First-principles data

A film with its surfaces parallel to the (0001) planes of CrPd$_3$Cu$_3$ (about 11 Å thick (on the ordered crystal's own axes)) was studied in PBEsol (remark: not the ground state), where its work function Φ equals 4.98 eV.